DFT results

Sr2CoN2 [I4/mmm] / r2SCAN meta-GGA / ΔEf: -0.7 eV per atom
SbO2H5Cl6 [C2/c] / r2SCAN+D4 / ΔEf: -1.0 eV per atom